## tetragonal Ta3NbW [I4mm]
r2SCAN meta-GGA results
shear elastic modulus: 56 GPa
Young's modulus: 154 GPa

## tetragonal Sc2OsSn [P4/mmm]
r2SCAN meta-GGA results
shear elastic modulus: 46 GPa
Young's modulus: 119 GPa

## hexagonal Ca2RhAl3 [P6_3/mmc]
r2SCAN meta-GGA results
shear elastic modulus: 52 GPa
Young's modulus: 127 GPa

## Ta4GaSi [P4/mcc]
r2SCAN meta-GGA results
shear elastic modulus: 128 GPa
Young's modulus: 320 GPa